Sc₂InAlC (No. 123)
functional: DFT (PBEsol)
C33: 203.9 GPa
C44: 98.58 GPa
direction-averaged Drude plasma frequency: 2.228 eV
free-carrier plasma energy in the ab plane: 2.241 eV
c-axis Drude plasma frequency: 2.201 eV
orientation-averaged ρλ product: 50.65 10⁻¹⁶ Ω m²

ZrTiHf₂O₈ (No. 71)
functional: DFT-LDA
mean atomic volume: 11.7 Å^3/atom